r2SCAN+rVV10 gives zinc blende AlN with Li on 4.17% of the cation sites and Ta on 4.17% of the cation sites (stress-free, one quasi-random Al44Li2Ta2N48 cell) an effective coordination number of nitrogen of 3.9 and a mean bond distance of N to its bonded neighbours of 1.896 Å.
HSE06 hybrid DFT gives the Si$_{\mathrm{Se}}$ defect in triclinic ordered GeSe$_{0.75}$S$_{0.25}$ in P$\bar{1}$ (ordered alloy, Wyckoff position 2i, CN = 3 (Ge), d$_{avg}$ = 2.57 Å, Δμ = 0 relative to the pure elements) (remark: not checked against measurements) an E$_f$(q = -2, E$_F$ = E$_{VBM}$) of 3.83 eV.
HSE06 hybrid DFT predicts that the •Si≡Si3 defect near the HfSiO$_4$/Si(001) interface (0.6 Å into the Si from interface 1, the upper (001) face of Si against HfSiO4, total charge 0, reaction: Si-H + H′2 → Si-H′ + HH′) (remark: one path at one site in one model; this method missed its lab check) has a relative energy of the initial configuration (zero: neutral passivated defect alone + gaseous H$_2$) of 0.20 eV, a transition-state energy E$_{TS}$ referenced to the isolated neutral passivated dangling bond and H$_2$(g) of 1.78 eV and an E$_{FS}$ relative to isolated neutral passivated site + H$_2$(g) of 0.20 eV.
r2SCAN+rVV10 predicts that the band of the C-H stretch of CH3 bonded to Mo and Si (the lower in wavenumber of 2 such; 2 modes per cell) at the reacting site after the step SiMe3(NMe2) → SiMe3* + NMe2* on clean Mo(110) surface (1.1 nm² supercell) (remark: such values missed their lab check in r2SCAN+rVV10; the product may have lower forms) has a harmonic wave number of the lowest-energy mode in the band of 2603 cm^-1 and an ω$_{harm}$ (highest mode of the band) of 2608 cm^-1.
HSE06 ΔSCF on r2SCAN+rVV10 geometries predicts that a Zn atom (bonded to 3 O of the surface) of the adsorbed product of the step O-H* + O-ZnEt* → (O)2Zn* + C2H6 (earlier: ZnEt2 binds at O-H and loses Et as C2H6) on a-InGaZnO$_4$ (6.9 OH/nm²) (θ = 0.86 nm⁻²) (remark: its lab check passed, but had no case like this; one small patch, and a learned potential made the glass; the surface is metastable, as it has a lower form; its calibration, in a metal, may not carry over; the product may have lower forms) has a Zn 2p3/2 binding energy (referenced to the vacuum level of the adsorbate-free surface, calibrated to one measured line) of 1027.45 eV.
LAK on r2SCAN geometries gives InGaZnO$_4$ (R3m) containing 1.4×10²¹ cm⁻³ of P_In defects (11.1% of In sites) (layered Ga/Zn ordering, periodically repeated neutral impurities of C$_s$ symmetry, r2SCAN lattice of the pure host crystal, spin-orbit coupling not included) (remark: not checked against measurements; another form is close in energy, and other methods may prefer it) a doping-induced shift of the lowest sublevel of the split valence band edge of -0.047 eV, a VBM spectral weight (lowest split component) of 14 %, a change in energy with doping of the next-to-lowest level arising from valence band edge splitting of 0.025 eV, a spectral weight (SW) of the second lowest of the levels split from the top of the valence band of 45 %, a doping shift of the third-lowest level of the split valence-band edge of 0.077 eV and a weight of the third-lowest level split from the VBM of 29 %.
HSE06 on r2SCAN geometries gives a Zn atom (bonded to 4 O; 3.67 Å from the defect) at an O vacancy holding two H (charge 0; as two H on metals; the missing O was bonded to 4 Zn; nearest metals Zn at 1.8 Å, Zn at 2.1 Å, Zn at 2.4 Å, Zn at 2.8 Å and Ga at 3.4 Å) in amorphous phase of In-Ga-Zn-O with 1:3:6 cation stoichiometry (remark: such values missed their lab check; a learned potential made the glass) a ⁶⁷Zn quadrupole coupling constant (C_Q) of 27.8 MHz.
HSE06 hybrid DFT gives the Mg$_{\mathrm{B}}$-Va$_{\mathrm{N}}$ associate in h-boron nitride in P6$_3$/mmc (at the measured lattice, charge -1, spin 1/2, about Cs symmetry, nucleus: N with 3 B at 1.43 to 1.46 Å, 1.46 Å from the atom with the most spin, mean of 2 alike) a PAW-sphere p spin population of the atom of -0.002 electrons.
HSE06 + transition-state theory with a kT/h prefactor predicts that a near-interface Ge dangling bond with three O back-bonds at GeO$_2$/Ge(001) (3.7 Å into the amorphous GeO2 from interface 2, total charge 0, reaction: Ge• + H2O → Ge-OH + H) (remark: one path at one site in one model; the released atom ends up bonded, not free; not checked against measurements) has a decadic logarithm of the ZPVE-corrected rate constant of the reverse reaction in s⁻¹ at 125 °C of -6.4 and a decadic logarithm of the ZPVE-corrected rate constant of the reverse reaction in s⁻¹ at 400 °C of 1.7.
r2SCAN+rVV10//rev-vdW-DF2 gives cleavage of the ring–SiCl bond in cyclo[C(CH$_3$)(SiCl)CHCHCHCH]*, giving (MeCp)* and SiCl*, on the (210) face of HfSi terminated by Si (axes b < c < a) (remark: the same calculation in rev-vdW-DF2 missed its lab check; a lower path, on which other bonds change too, may exist) an energy barrier for the surface reaction from the adsorbed initial state of 0.77 eV.
HSE06 hybrid DFT predicts that Ge substituting for Hf near the a-HfO$_2$/a-SiO$_2$ interface (0.1 Å into the amorphous HfO2 from interface 2, at a site bonded to 7 O, Fermi level at the VBM of amorphous HfO2, against Ge and hcp Hf) (remark: one site in one model; includes a wider rearrangement of the stack; a hybrid's energy for a metal is a doubtful reference; not checked against measurements) has a formation energy of the defect with charge q = +2 of 4.59 eV.
transition-state theory with Eckart tunneling on r2SCAN-D4//ωB97X-D3(BJ) predicts that the gas-phase protolysis MoH2(EtCp)2 + HCOOH → MoH2(EtCp)(HCOO) + EtCpH (EtCpH: 1-ethylcyclopentadiene) (remark: the same calculation in ωB97M-V missed its lab check on rates) has a log₁₀[k$_∞$(100 °C)/(cm³ molec⁻¹ s⁻¹)] of -31.4, a log₁₀[k$_∞$(200 °C)/(cm³ molec⁻¹ s⁻¹)] of -28.0, a log₁₀[k$_∞$(300 °C)/(cm³ molec⁻¹ s⁻¹)] of -25.7 and a log₁₀[k$_∞$(400 °C)/(cm³ molec⁻¹ s⁻¹)] of -24.1.